First-principles data

melt-quenched amorphous InGaZnO4 (quench rate 3 K/ps), In atom (bonded to 6 O at 2.11 to 2.57 Å), quenched, defect-free, sample ID 8; HSE06 on r²SCAN geometries (remark: such values missed their lab check, which had only other elements; a learned potential made the glass); ¹¹⁵In NQCC (C_Q): 213 MHz